Computed values

We ran r²SCAN on MnFe7B4 (space group Amm2) and found that its density is 7.31 g/cm³, its energy above competing phases is 17 meV/atom, its cohesive energy is 5.30 eV/atom and its states at Fermi level is 0.44 per eV per atom.